DFT results

We ran ωB97M-V//r2SCAN+rVV10 on B2H6 on unpassivated amorphous InGaZnO4 (coverage 0.86 per nm², intact) (remark: not checked against measurements; one small patch, and a learned potential made the glass; at best metastable, as a reacted form is lower in r2SCAN+rVV10) and found that its adsorption energy, defined as E(adsorbate/surface) − E(surface) − E(free adsorbate) is -0.72 eV.
We ran PBEsol ΔSCF on r2SCAN+rVV10 geometries on a Cl atom (bonded to Ta; Cl-Ta 2.26 Å) of intact adsorbed TaCl5 on α-quartz SiO2(0001) with a geminal silanol density of 9.7 nm⁻² (coverage 0.70 per nm²) (remark: its lab check passed, but had no case like this) and found that its Cl 2p3/2 BE (vs. E_vac of the adsorbate-free surface, one-point calibration to experiment) is 205.23 eV.